DFT results

## AlTlBiAsTe4 (P2/m)
PET-OMat-S (machine-learned potential) results
cell volume per atom: 30.9 Å³ per atom

## Nb4SnC2P (P-6m2)
HISS results
cell volume per atom: 14.4 Å³ per atom

## LiMgAlO3 (Imm2)
DFT (r2SCAN) results
cell volume per atom: 8.3 Å³ per atom

## In4GaP4Bi (Imm2)
r2SCAN+SOC results
cell volume per atom: 26.8 Å³ per atom